Computed values

* SrAs3 [C2/m]: optB88-vdW DOS within ~0.4 eV of E_F 0.125 states/eV per atom
* alpha-NiMoO4 [C2/m], W substituting for Mo (site 1 of 2), 12.5% W: DFT-PBEsol net spin magnetic moment per cell 16 Bohr magnetons, max. atomic spin moment m_s 1.522 Bohr magnetons
* KCl3 (potassium trichloride) [No. 2], (001)-oriented surface, 22.8-Å-thick slab: PBEsol+D3(BJ) (remark: doubtful: it includes the strain energy of another functional's geometry) specific surface energy 0.14 J/m^2
* AgGaS2 (silver gallium disulfide) [No. 33], (010)-oriented surface, 4.0-Å-thick slab: r²SCAN+D3(BJ)-ATM specific surface energy 0.49 J/m^2
* As4O2Se3S [No. 8]: DFT (LDA) (remark: doubtful: it includes the strain energy of another functional's geometry) mixing energy relative to As2OS2 and As2OSe2 in the C2/m structure -1.082 meV per atom
* Ca2FeN2 [C2/m], S substituting for N (next to 2 Fe), 1 in 12: DFT-r2SCAN (remark: not the ground state; doubtful: the cells may be in different spin or electronic states, so their differences needn't come from the stated change) length of lattice vector a 10.95 Å, length of lattice vector b 4.988 Å, length of lattice vector c 7.004 Å, average bond length at the dopant site (2 nearest neighbors) 2.249 Å, ΔV_atom/V_atom 6.803 %
* Hf5C4N [No. 12], Mo(Hf) (site 1 of 3), sublattice concentration 1/15: DFT-PBEsol ΔE_sub 2.75 eV
* MnAl4 (110) surface [No. 87], 8.8-Å-thick slab: DFT (LDA) magnetization M 0.37 μ_B/atom
* Cs3SO4F [No. 215], Cl(F), sublattice concentration 1/4: DFT-HSE06 calculated widest gap in the density of states around E_F 6.045 eV, calculated energy separation between the highest filled and lowest empty states 6.045 eV
* ordered Hf0.25Zr0.75Sb0.5P0.5 [No. 156], Hf(Sb) (q = 0) (next to 3 Hf and 3 Zr), 32-atom cell, chemical potentials of the pure elements: MS-PBEl (remark: doubtful: it includes the strain energy of another functional's geometry) defect formation energy 4.55 eV
* Zr5BN4 [I4/m], Ta substituting for Zr (next to 1 B and 5 N), 1 in 15: optB88-vdW DOS within ~0.4 eV of E_F 0.300 states/eV per atom
* Cd6Hg2PS7 [No. 38], closely spaced dopants: LC-ωPBE (remark: doubtful: the moment doesn't fit the electron count, so bands are partly filled on this k-mesh) calculated widest gap in the density of states around E_F 1.976 eV, calculated energy separation between the highest filled and lowest empty states 0.000 eV, net spin magnetic moment per cell 1 Bohr magnetons, max. atomic spin moment m_s 0.234 Bohr magnetons
* NiTa2Se6, P(Se) (site 2 of 3) in a sheet, sublattice concentration 1/18: DFT-PBEsol (remark: doubtful) electron work function 5.30 eV
* Ti3Rh3Pt3Cu2Pd [No. 2]: PET-OMat-S (machine-learned potential) heat of formation -0.69 eV atom⁻¹
* Sc2Cu2Si3 [No. 11], Cu(Sc) (q = 0) (9-fold site), supercell size: 28 atoms: DFT-r2SCAN DOS within ~0.4 eV of E_F 0.246 states/eV per atom
* Co3NiSi2 [Pmn21], neutral Co-on-Si antisite (next to 7 Co and 3 Ni), 24-atom cell, from the pure elements: DFT-PBEsol defect formation energy 2.31 eV
* ordered HfS1.25Te0.75 [No. 6], Sb(Te) (site 3 of 3), sublattice concentration 1/6: rVV10 length of lattice vector a 6.560 Å, length of lattice vector b 3.732 Å, length of lattice vector c 12.83 Å, average bond length at the dopant site (3 nearest neighbors) 2.992 Å, ΔV_atom/V_atom -0.758 %
* pseudobrookite-type dialuminium titanium pentaoxide, Sc(Ti), sublattice concentration 1/6: MS0 (remark: doubtful: it includes the strain energy of another functional's geometry) ΔE_sub 2.11 eV
* MgHg2SeTe2 [No. 8]: LAK (remark: doubtful: it includes the strain energy of another functional's geometry) heat of formation -0.36 eV atom⁻¹
* ordered In0.5Ga0.5P [No. 156], V(P) (q = 0) (next to 3 Ga and 1 In), supercell size: 36 atoms: PBE0 (remark: doubtful) net spin magnetic moment per cell 1 Bohr magnetons
* Pd4GeSe8 [No. 166], V(Pd) (q = 0) (site 2 of 2), supercell size: 26 atoms: DFT-r2SCAN DOS within ~0.4 eV of E_F 0.434 states/eV per atom
* Pb5HgTe6 [C2/m], neutral Te vacancy (site 1 of 2), 36-atom cell, from the pure elements: DFT-HSE06 (remark: doubtful: it includes the strain energy of another functional's geometry) defect formation energy 0.61 eV
* LiFeO3 [No. 1]: DFT-r2SCAN (remark: not the ground state) max. atomic spin moment m_s 2.344 Bohr magnetons
* Hf5TaFe4 [P4/mmm]: PBEsol+DMFT long-time d-shell moment in the paramagnet (maximum over sites) 0.208 Bohr magnetons, maximum equal-time d-shell moment 1.658 Bohr magnetons, QP mass enhancement 1.245